Simulation summary

HSE06 with spin-orbit coupling where it matters, at 300 K gives BeCdS2 [I-42d] a m*_DOS,h (HSE06) of 0.91 m_e. HSE06 with spin-orbit coupling where it matters, at 300 K gives FeSbSe [P2_1/c] a m*_DOS,h (HSE06) of 2.17 m_e. HSE06 with spin-orbit coupling where it matters, at 300 K predicts that Cd2ZnSe3 [Cc] (carriers: holes) has a m*_DOS,h (HSE06) of 0.92 m_e. HSE06 with spin-orbit coupling where it matters, at 300 K gives Cu2GeSeTe2 [Cmc2_1] a m*_DOS,h (HSE06) of 0.60 m_e.